Computed values

| compound | space group | system | theory | remark | result |
|---|---|---|---|---|---|
| HfZrO$_4$ | No. 7 | substitutional Y impurity at the Hf site neighboring an O vacancy defect, alloy in an ordered configuration | PBE0 | - | (1+/0) CTL above the VBM 4.26 eV; (0/1-) CTL above the VBM 4.70 eV; (1-/3-) CTL above the VBM 5.70 eV |
| WO$_3$ | No. 14 | C interstitial, defect formation energy minimized over growth conditions | r²SCAN with HSE06 band edges | further charges may be stable | defect formation energy at mid-gap -2.67 eV |
| Zn$_2$Ge$_3$O$_8$ | No. 12 | neutral O vacancy defect, O-rich chemical potentials, position 4i, (x, y, z) = (0.1, 0, 0.37) | r²SCAN | - | unrelaxed defect formation energy 5.00 eV; change in total magnetic moment 0.0 Bohr magnetons |
| (211)-oriented Ba$_{12}$Ga$_3$O$_4$ surface | No. 204 | outermost layer Ba, subsurface Ba and Ba and, on the other side, outermost layer Ba, subsurface Ba$_2$Ga$_2$O$_2$ | r²SCAN+rVV10 | - | average surface energy of the two slab faces 0.60 J/m2; directionally averaged mean tensile surface stress f 0.4 N/m |
| AgInTeSe | Cc | (010) surface, ending in Ag over InTeSe, from the bulk band edges | r²SCAN+rVV10 | - | VBM depth below vacuum 5.4 eV |
| Cs$_3$Tb$_2$DyS$_6$ | No. 12 | substitutional Mg impurity at the Tb site | r²SCAN+rVV10 with HSE06 band edges | - | number of unpaired electrons outside 4f shells in charge state +1 0.00; number of unpaired electrons outside 4f shells in charge state 0 1; number of unpaired electrons outside 4f shells in charge state -1 0.00 |
| (001)-oriented Ba$_2$ZnSi$_2$O$_7$ surface | No. 15 | outermost layer a half-occupied layer of ZnO, subsurface O, from the bulk band edges | HSE | - | electron affinity χ 1.9 eV |
| beta-Si$_3$N$_4$ | No. 176 | H interstitial neighboring the O interstitial | r²SCAN | the host may rearrange around H_i–O_i(-1); the host may rearrange around O_i(-2) | pair binding energy for ($\mathrm{H_{i}}$-$\mathrm{O_{i}}$)$^{1-}$ formed from $\mathrm{H_{i}}^{1+}$ + $\mathrm{O_{i}}^{2-}$ (energy released on pairing) 2.89 eV |
| (102)-oriented In$_2$Sn$_3$S$_7$ surface | No. 11 | outermost layer S, subsurface S and InSnS$_2$ | r²SCAN | - | direction-averaged surface stress (tensile positive) 0.1 N/m |
| BiMgVO$_5$ | No. 14 | substitutional Pm impurity at the Bi site, defect formation energy minimized over growth conditions | r²SCAN with HSE06 band edges | further charges may be stable | defect formation energy at mid-gap 0.81 eV |
| Cd$_x$V$_{1-x}$S (x = 0.625) | No. 186 | randomly substituted solid solution | r²SCAN+rVV10 | - | mean separation between nearest-neighbor cadmium and sulfur atoms 2.54 Å; mean separation between nearest-neighbor vanadium and sulfur atoms 2.40 Å |
| GeSe2 | Fdd2 | As on Ge's site, site 16b at 0.12 0.14 -0.02 | DD-RSH-CAM | - | (1+/0) CTL above the VBM 1.66 eV; (1+/0) CTL below the CBM 1.36 eV; (0/1-) CTL above the VBM 1.85 eV; (0/1-) CTL below the CBM 1.17 eV |